{"compound": "FrAlO2", "space_group": "Fd-3m", "method": "HSE", "calculated electronic band gap [eV]": 5.6}
{"compound": "Hf3PtCu2", "space_group": "P4/mmm", "method": "SevenNet-l3i5 (machine-learned potential)", "C44 [GPa]": 45.67, "ν_VRH": 0.401, "longitudinal acoustic velocity (polycrystalline average) [km/s]": 3.758, "polycrystalline shear wave velocity [km/s]": 1.527, "Debye temperature from elastic constants [K]": 198.1}
{"compound": "Sn2PbSi", "space_group": "R3m", "system": "with the lattice vectors of Sn2GeSi", "method": "optB86b-vdW", "D(E) averaged from about 0.2 eV below to about 0.2 eV above EF [states/eV per atom]": 0.200}
{"compound": "B3PAsSb", "space_group": "Imm2", "method": "rSCAN", "orientationally averaged effective hole mass (harmonic average) [mₑ]": 0.229}
{"compound": "α-hexacelsian (BaAl2Si2O8)", "expt.": "BaAl2Si2O8 (phase not stated): formation enthalpy -4222.1 kJ/mol (298 K)", "method": "r²SCAN", "ΔHf [eV atom⁻¹]": -3.3}
{"compound": "Sn2CP4", "space_group": "Aea2", "method": "GGA-PBEsol", "Debye temperature from elastic constants [K]": 178.1}
{"compound": "BeZnI4", "space_group": "I222", "method": "HSE06+D3", "cell volume per atom [A^3/atom]": 39}
{"compound": "Li2TiF6", "space_group": "P-31m", "method": "GW (G₀W₀@HSE06)", "calculated electronic band gap [eV]": 9.5}
{"compound": "Cs3NaSe", "space_group": "Pm-3m", "method": "GGA-PBEsol", "cell volume per atom [A^3/atom]": 67}
{"compound": "Ca2BN2Br", "space_group": "R-3m", "system": "with the lattice vectors of Ca2BN2Cl", "method": "GGA-PBEsol", "calculated electronic band gap [eV]": 3.1}
{"compound": "Cd3In3P3Se2S", "space_group": "Cm", "method": "GGA-PBEsol", "remark": "without LO-TO splitting", "top zone-centre optical mode [cm^-1]": 339}
{"compound": "Hf2TiN2", "space_group": "R-3m", "method": "HSE03+SOC", "calculated electronic band gap [eV]": 0.0}
{"compound": "TaWSSe3", "space_group": "P3m1", "method": "rVV10", "D(E) averaged from about 0.2 eV below to about 0.2 eV above EF [states/eV per atom]": 0.495, "Hill-averaged shear modulus GH [GPa]": 28.54, "E_Hill [GPa]": 72.21, "C11 [GPa]": 167.9, "C12 [GPa]": 45.65, "C13 [GPa]": 12.60}
{"compound": "CuAl2Si", "space_group": "P63/mmc", "method": "r²SCAN", "cell volume per atom [A^3/atom]": 15}
{"compound": "TiCo7", "space_group": "Fm-3m", "method": "GGA-PBEsol", "wavenumber of the lowest-lying optical phonon at the Brillouin zone centre (negative if imaginary) [cm^-1]": 115.0}
{"compound": "CaMgPd2Zn", "space_group": "I-4m2", "method": "PET-MAD-S 1.6 (machine-learned potential)", "ΔHf [eV atom⁻¹]": -0.6}